DFT results

* Bi₄CoFe₃O₂₄As₄ (#2): r2SCAN+U Bi 6s PDOS at EF (states/eV/Bi atom) 0.24, Bi 6p PDOS at EF (states/eV/Bi atom) 0.052, Co 3d PDOS at EF (states/eV/Co atom) 0.054, Fe 3d PDOS at EF (states/eV/Fe atom) 0.080, As 4s PDOS at EF (states/eV/As atom) 0.004, As 4p PDOS at EF (states/eV/As atom) 0.006
* FeYBC (#129): r2SCAN Y 4d PDOS at EF (states/eV/Y atom) 0.25, Fe 3d PDOS at EF (states/eV/Fe atom) 0.92, B 2p PDOS at EF (states/eV/B atom) 0.17, C 2p PDOS at EF (states/eV/C atom) 0.27
* Tl3InSe2 (C2/m): r2SCAN+rVV10 Tl 6s PDOS at EF (states/eV/Tl atom) 0.021, Tl 6p PDOS at EF (states/eV/Tl atom) 0.13, In 5s PDOS at EF (states/eV/In atom) 0.077, In 5p PDOS at EF (states/eV/In atom) 0.13, Se 4p PDOS at EF (states/eV/Se atom) 0.070
* Pd₄Ca₃Si₂ (#12): r2SCAN Ca 3d PDOS at EF (states/eV/Ca atom) 0.26, Pd 4d PDOS at EF (states/eV/Pd atom) 0.20, Si 3p PDOS at EF (states/eV/Si atom) 0.54
* CuIrRh₁₄ (#38): r2SCAN Rh 4d PDOS at EF (states/eV/Rh atom) 1.40, Ir 5d PDOS at EF (states/eV/Ir atom) 1.34, Cu 3d PDOS at EF (states/eV/Cu atom) 0.69
* ScMo2AlC2 (P63/mmc): r2SCAN Sc 3d PDOS at EF (states/eV/Sc atom) 0.21, Mo 4d PDOS at EF (states/eV/Mo atom) 1.14, Al 3p PDOS at EF (states/eV/Al atom) 0.10, C 2p PDOS at EF (states/eV/C atom) 0.19
* ZnIrMgSi (#187): r2SCAN Ir 5d PDOS at EF (states/eV/Ir atom) 0.21, Zn 3d PDOS at EF (states/eV/Zn atom) 0.005, Si 3p PDOS at EF (states/eV/Si atom) 0.24
* PbTh₂C (#166): r2SCAN Th 6d PDOS at EF (states/eV/Th atom) 0.48, Th 5f PDOS at EF (states/eV/Th atom) 0.23, Pb 6s PDOS at EF (states/eV/Pb atom) 0.013, Pb 6p PDOS at EF (states/eV/Pb atom) 0.40, C 2p PDOS at EF (states/eV/C atom) 0.066
* PdNiBa₂O₅ (#36): r2SCAN+U Ba 5d PDOS at EF (states/eV/Ba atom) 0.019, Ni 3d PDOS at EF (states/eV/Ni atom) 0.22, Pd 4d PDOS at EF (states/eV/Pd atom) 0.32, O 2p PDOS at EF (states/eV/O atom) 0.14
* La3O2N (Fddd): r2SCAN La 5d PDOS at EF (states/eV/La atom) 0.50, La 4f PDOS at EF (states/eV/La atom) 0.11, O 2p PDOS at EF (states/eV/O atom) 0.038, N 2p PDOS at EF (states/eV/N atom) 0.051
* TiYSi₃ (#194): r2SCAN Y 4d PDOS at EF (states/eV/Y atom) 0.20, Ti 3d PDOS at EF (states/eV/Ti atom) 0.55, Si 3p PDOS at EF (states/eV/Si atom) 0.12
* ScCuTlSe₃ (#11): r2SCAN+rVV10 Tl 6s PDOS at EF (states/eV/Tl atom) 0.15, Tl 6p PDOS at EF (states/eV/Tl atom) 0.025, Cu 3d PDOS at EF (states/eV/Cu atom) 0.56, Sc 3d PDOS at EF (states/eV/Sc atom) 0.14, Se 4p PDOS at EF (states/eV/Se atom) 0.56
* Ni₂CaP₄ (#70): r2SCAN Ca 3d PDOS at EF (states/eV/Ca atom) 0.14, Ni 3d PDOS at EF (states/eV/Ni atom) 0.52, P 3p PDOS at EF (states/eV/P atom) 0.23
* Sn₃RuSr (#107): r2SCAN Sr 4d PDOS at EF (states/eV/Sr atom) 0.60, Ru 4d PDOS at EF (states/eV/Ru atom) 1.16, Sn 5s PDOS at EF (states/eV/Sn atom) 0.093, Sn 5p PDOS at EF (states/eV/Sn atom) 0.52
* Ca2LaZn6 (P6/mmm): r2SCAN Ca 3d PDOS at EF (states/eV/Ca atom) 0.69, La 5d PDOS at EF (states/eV/La atom) 1.36, La 4f PDOS at EF (states/eV/La atom) 0.17, Zn 3d PDOS at EF (states/eV/Zn atom) 0.007
* Hf₅CN₄ (#166): r2SCAN Hf 5d PDOS at EF (states/eV/Hf atom) 0.42, C 2p PDOS at EF (states/eV/C atom) 0.11, N 2p PDOS at EF (states/eV/N atom) 0.10